{"formula": "niobium cluster containing 3 atoms, supported on copper(100)", "case": "best structure from the search, no reaction with the substrate", "xc": "GGA-PBEsol", "remark": "the same calculation in r2SCAN+rVV10 missed its lab check", "binding energy per atom against isolated adatoms (positive if bound) [eV]": 1.62, "energy to detach one atom as an isolated adatom [eV]": 2.12, "energy per atom relative to the bulk metal [eV]": 1.69}
{"formula": "adsorbed molybdenum cluster of 2 atoms on single-layer WS2", "case": "best structure from the search, no reaction with the substrate", "xc": "rev-vdW-DF2", "remark": "the same calculation in r2SCAN+rVV10 missed its lab check", "binding energy per atom against isolated adatoms (positive if bound) [eV]": 1.63, "energy to detach one atom as an isolated adatom [eV]": 3.25}
{"formula": "a 5-atom Mn cluster on bare cubic TaN(100), distorted", "case": "lowest form found, unreacted with the surface", "xc": "r2SCAN+rVV10", "remark": "this method missed its lab check; rests on an intact structure that is metastable against reacting with the surface; the slab's magnetism may be an artefact; a soft, vacancy-free slab, unlike the real crystal", "binding energy per atom against isolated adatoms (positive if bound) [eV]": 0.61}
{"formula": "a 5-atom Sb cluster on monolayer MoSe2", "case": "lowest form found, unreacted with the surface", "xc": "r2SCAN+rVV10", "remark": "this method missed its lab check", "binding energy per atom against isolated adatoms (positive if bound) [eV]": 2.01, "energy to detach one atom as an isolated adatom [eV]": 1.46, "binding energy per atom against free atoms (positive if bound) [eV]": 2.28, "energy to split into adsorbed clusters of 3 and 2 atoms [eV]": 2.35}
{"formula": "Nb_2 on fully CH3-terminated Si(111) (one CH3 on each top Si atom)", "case": "best structure from the search, no reaction with the substrate", "xc": "rev-vdW-DF2", "remark": "the same calculation in r2SCAN+rVV10 missed its lab check; an atom lies within the surface; includes the cost of raising sunken adatoms to the surface; rests on an intact structure that is metastable against reacting with the surface", "binding energy per atom against isolated adatoms (positive if bound) [eV]": -0.49, "energy to detach one atom as an isolated adatom [eV]": -0.99}
{"formula": "Cu_6 on F-terminated TiN(111), F filling every site of the next N layer", "case": "best structure from the search, no reaction with the substrate", "xc": "GGA-PBEsol", "remark": "the same calculation in r2SCAN+rVV10 missed its lab check; the intact adatom is only metastable; an idealized termination", "binding energy per atom against isolated adatoms (positive if bound) [eV]": 2.03, "energy to detach one atom as an isolated adatom [eV]": 2.93}
{"formula": "magnesium cluster containing 6 atoms, supported on silver(111)", "case": "best structure from the search, no reaction with the substrate", "xc": "RPBE", "remark": "the same calculation in r2SCAN+rVV10 missed its lab check", "binding energy per atom against isolated adatoms (positive if bound) [eV]": 0.25, "energy to detach one atom as an isolated adatom [eV]": 0.40, "energy per atom relative to the bulk metal [eV]": 0.19, "binding energy per atom against free atoms (positive if bound) [eV]": 1.15, "energy to split into adsorbed clusters of 4 and 2 atoms [eV]": 0.66, "energy to split into adsorbed clusters of 3 and 3 atoms [eV]": 0.51}
{"formula": "6-atom magnesium nucleus on the clean TaC(100) surface", "case": "best structure from the search, no reaction with the substrate", "xc": "r2SCAN+rVV10", "remark": "this method missed its lab check; a larger cell may hold a lower, longer shape", "binding energy per atom against isolated adatoms (positive if bound) [eV]": 0.71, "energy to detach one atom as an isolated adatom [eV]": 1.25, "energy per atom relative to the bulk metal [eV]": -0.18, "binding energy per atom against free atoms (positive if bound) [eV]": 1.99, "energy to split into adsorbed clusters of 4 and 2 atoms [eV]": 1.11, "energy to split into adsorbed clusters of 3 and 3 atoms [eV]": 1.25}